We ran r2SCAN+rVV10 on o-Hf0.25Zr0.75O2 (Pca2₁, polar) with 3.12% of O sites vacant and uncompensated (fully relaxed, single Zr24Hf8O62 SQS) (remark: not checked against measurements) and found that its calculated energy band gap (counting any defect levels) is 1.58 eV. When an isolated pair of neutral Ni and Ge atoms (lowest electronic state found, relative to the separate atoms) is calculated with scalar-relativistic r2SCAN (remark: not checked against measurements), the energy relative to the separated atoms at R = 0.6 Å is 771.7 eV, the energy relative to the separated atoms at R = 0.7 Å is 451.5 eV, the energy relative to the separated atoms at R = 0.8 Å is 267.7 eV, the energy relative to the separated atoms at R = 0.9 Å is 160.6 eV, the energy relative to the separated atoms at R = 1 Å is 94.82 eV and the energy relative to the separated atoms at R = 1.1 Å is 56.27 eV. We ran r²SCAN on the recoil ejection of N from the surface of β-Si3N4(0001) with 6.0 F and 6.0 NH per nm² (N bonded to 3 Si atoms of the slab and 1.13 Å lower than the highest atom, initial velocity along the outward normal, 1.50 nm² supercell, T = 0 K) (remark: not checked against measurements) and found that its frozen-geometry removal energy E_rem of neutral N is 11.65 eV. We ran PBEsol on r2SCAN geometries on one impact of a neutral 25 eV Cl atom on bare Ru(0001) (incident along the normal, aimed at a point 0.1 Å from the highest Ru atom, on a line that passes 0.10 Å from Ru at the top and 1.48 Å from Ru 2.0 Å below the top, slab at 0 K, at the moment of the greatest force on the projectile) (remark: not checked against measurements; one trajectory, not a mean) and found that its E_pot relative to the resting slab plus the isolated projectile is 17.69 eV. We ran r2SCAN+rVV10 on the band of the O-H stretch of weakly hydrogen-bonded OH bonded to Ga (2 modes per cell) on hydroxylated β-Ga2O3(010), with 5.8 terminal OH and 5.8 bridging OH per nm² (1.4 nm² cell) (remark: not checked against measurements; noisy force constants) and found that its IR intensity per cell from the dynamic dipole normal to the surface is 11 km/mol. We ran transition-state theory on optB88-vdW//r2SCAN+rVV10 on tricarbonyl(trimethylenemethane)ruthenium adsorbed on a full inhibitor layer of aniline (bound by aniline → C6H6N* + H*; 1.4 per nm²) on dried amorphous SiO2, with strained, exposed Si and 1.4 free OH per nm² (1.45 nm² cell, gas at 10 Pa) (remark: not checked against measurements; one patch of a glass that a learned potential made; the slab has a lower form; with estimated vibrations) and found that its log10 θ_mol,eq (fractional, non-reactive) at 250 °C is -6.2. When an In atom (bonded to 6 O at 2.13 to 2.25 Å) in amorphous ternary oxide containing indium and gallium in a mole ratio of 1 to 1 (defect-free, melt-quenched sample 3) is calculated with HSE06 on r2SCAN geometries (remark: such values missed their lab check, which had only other elements; a learned potential made the glass), the QCC C_Q for In-115 is -105 MHz. We ran r2SCAN molecular dynamics on a PKA on the N sublattice of hexagonal AlN in P63mc, #186 (wurtzite (B4), 4-fold coordinated by Al, 192-atom box at 0 K, initial momentum tilted about 3° from [10-10] and 59° from the bond vector toward a neighbor, with the Al atom 3.6 Å ahead lying 0.5 Å off the recoil axis) (remark: not checked against measurements; from the kinematics of one head-on collision with a free atom) and found that its kinematic threshold energy E_th of incident Xe ions for any lasting lattice damage is 43.1 eV and its minimum electron kinetic energy to reach the recoil threshold for any residual lattice damage is 88.1 keV. We ran transition-state theory on ωB97M-V//r2SCAN+rVV10 on the reaction C5H13O2Si* + H* → C3H8 + C2H6O2Si* at a full inhibitor layer of trimethoxy(propyl)silane (bound by Si(nPr)(OMe)3 + H* → SiC5H13O2* + CH4O; 1.6 per nm²) on amorphous Ta2O5 with 4.7 OH per nm² (1.27 nm² cell) (remark: r2SCAN+rVV10 missed its lab check on layers' densities and losses; one patch of a glass that a learned potential made; the loss may only thin the layer; the slab has a lower form; with estimated vibrations) and found that its log10 of the net rate per site in s⁻¹ at 150 °C, ignoring competing reactions is -10.1, its log10 of the net rate per site in s⁻¹ at 250 °C, ignoring competing reactions is -5.7, its log10 of the net rate per site in s⁻¹ at 350 °C, ignoring competing reactions is -2.6 and its log10 of the net rate per site in s⁻¹ at 450 °C, ignoring competing reactions is -0.4. When an O atom (bonded to 2 In and 2 Ga; 2.94 Å from the defect) at an O vacancy holding two H (charge 0; as two H on metals; the missing O was bonded to 3 In and 1 Zn; nearest metals In at 2.1 Å, In at 2.3 Å, Zn at 2.3 Å, In at 2.4 Å and Zn at 2.9 Å) in a-InGaZnO4 is calculated with r²SCAN (remark: not checked against measurements; a learned potential made the glass; includes a lasting rearrangement of the glass; with the core hole its sign may differ), the initial-state ΔBE(O 1s) vs. the O mean in the defect-free film is 0.12 eV and the change in the atom's initial-state O 1s binding energy on introducing the defect is 0.00 eV. When an In atom (bonded to 6 O; 3.99 Å from the defect) at interstitial H (charge -1; as H on metal; nearest metals Ga at 1.6 Å, Zn at 1.9 Å, Zn at 2.3 Å, In at 3.0 Å and Zn at 3.2 Å) in amorphous multicomponent oxide with In, Ga and Zn cations in a mole ratio of 1:1:2 is calculated with r²SCAN (remark: such values missed their lab check, which had only other elements; a learned potential made the glass; usually not the lowest form at this charge; includes a lasting rearrangement of the glass; the sign means little, as η is near 1), the QCC C_Q for In-115 is 223 MHz and the asymmetry parameter η of the electric field gradient tensor is 0.90. We ran RPBE//rev-vdW-DF2 on SiHCl* → SiCl* + H* on Rh(111) (remark: not checked against measurements) and found that its reaction energy relative to isolated adsorbed species, without coadsorbate interactions is -0.83 eV. We ran scalar-relativistic CCSD(T) on the Rb + In system (two neutral atoms in free space) (lowest potential curve found, separated-atom asymptote set to zero) (remark: not checked against measurements) and found that its energy relative to the separated atoms at R = 2.6 Å is 0.772 eV, its energy relative to the separated atoms at R = 2.8 Å is 0.289 eV and its energy relative to the separated atoms at R = 3 Å is -0.073 eV. When the decomposition of chemisorbed or physisorbed CH3CH2CHC to surface-bound CH3CHCHC and H on Al/Rh-terminated RhAl(110) is calculated with rev-vdW-DF2, the length of the breaking C-H bond in the transition state is 1.71 Å, the abs(ν_imag) at the TS, rigid slab is 526 cm^-1, the net atomic Bader charges summed over the adsorbate in the transition state is -0.75 e and the ZPE correction to the forward barrier is -0.19 eV. We ran HSE06 on a Zr vacancy (V_Zr) in monoclinic ZrO2 (spin-polarized, total moment 0 μB at charge state -2 and 1 μB at charge state -3, not the lowest-energy structure but a metastable one at charge state -3) (remark: one charge is never the lowest (negative U); the carrier changes its orbital on the way; one vibration describes it poorly; from an extrapolated curve; such barriers missed their lab check, and real ones can be far lower) and found that its Marcus activation energy for electron capture by the defect in charge state -2 is 0.05 eV. When the gas-phase dissociative electron attachment e⁻ + Ir(acac)(C2H4) → Ir(acac)⁻ + C2H4 (acac: acetylacetonato) is calculated with B2GP-PLYP-D3(BJ)//ωB97X-D3(BJ) (remark: not checked against measurements; a ground state's spin is unsure), the thermodynamic threshold (T = 0 K) is 1.95 eV. When Cu substituting for Co at the Σ11 (113)[1-10] symmetric tilt grain boundary in fluorite CoSi2 (one solute atom per 0.94 nm²) is calculated with r²SCAN (remark: not checked against measurements; the host has moments that may be an artifact; the fracture surfaces are metastable), the Rice-Wang change in work of separation per solute atom, solute at its most stable site on either fracture surface (negative if embrittling) is -0.99 eV, the W_sep(segregated) − W_sep(clean), solute at the lowest-energy site on either fracture surface is -0.17 J m-2 and the E_seg^FS (substitutional in bulk CoSi2 → lowest-energy site on either fracture surface, negative = bound) is -1.01 eV. We ran ωB97X-D3(BJ) on gaseous RuF3⁻ (quintet, anion of: ruthenium trifluoride) and found that its net Hirshfeld charge on the Ru atom is 0.38 e, its per-atom F Hirshfeld charge is -0.46 e, its Hirshfeld spin on Ru is 3.44 and its integrated spin density on each F atom (Hirshfeld partitioning) is 0.19. When the band of the symmetric N-H stretch of NH2 bonded to Hf and Si (one mode per cell) at the reacting site after the step N-H* + HfCl4 → N-HfCl3* + HCl on silicon (100)-(2×1) surface with one NH2 group and one hydrogen atom per dimer and the groups lined up on one side of the row (cell area 1.2 nm²) is calculated with r2SCAN+rVV10 (remark: the product may have lower forms), the average bond length for the stretching mode is 1.020 Å and the bond-parallel Cartesian force constant k_∥ between the two bonded atoms is 39.2 eV/Å². We ran ωB97X-D3(BJ) on gaseous PtS2 (name: platinum disulfide) and found that its distance from central Pt to ligand S is 2.083 Å and its θ(S–Pt–S) is 153 deg. We ran optB88-vdW on rev-vdW-DF2 geometries on an ordered monolayer of the carboxylic acid C13H23F3O2 (R-COOH → RCOO* + ½ H2, R = 12,12,12-trifluorododecyl) on unmodified molybdenum (110) (packing density 4.77 molecules/nm², 1 per supercell) (remark: this kind of calculation missed its lab check; such changes were mostly too negative; noisy by about 0.05 eV; a carboxylate has bent over, and binds through its carbon too) and found that its overlayer-induced change in work function ΔW is 0.61 eV. When an O atom (bonded to 1 In, 1 Ga and 1 Zn; 3.91 Å from the defect) at an O vacancy (charge 0; the missing O was bonded to 2 In and 1 Ga; nearest metals Ga at 1.5 Å, In at 1.8 Å, Zn at 3.2 Å, In at 3.3 Å and Zn at 3.4 Å) in amorphous In-Ga-Zn oxide (In:Ga:Zn = 5:1:6) is calculated with r²SCAN (remark: not checked against measurements; a learned potential made the glass; includes a lasting rearrangement of the glass; with the core hole its sign may differ), the initial-state ΔBE(O 1s) vs. the O mean in the defect-free film is -0.21 eV and the change in the atom's initial-state O 1s binding energy on introducing the defect is -0.13 eV. When a-InGaZnO (In:Ga:Zn = 10:1:1) with one O atom replaced by F (in place of an O atom that had three In nearest neighbors at 2.07, 2.10 and 2.16 Å) is calculated with HISS (remark: a learned potential made the glass; not checked against measurements; one site in one model; the ion has left its site, so it's more like an interstitial near a neutral vacancy), the E_c − ε(+1/−1) is -0.89 eV. When the gas-phase reaction CH3CH2C(O)CHCHCCH → CHCCHCHCO + C2H5 is calculated with r2SCAN-D4//PBE0-D3(BJ), the ΔH_rxn at 298 K is 274.7 kJ mol⁻¹.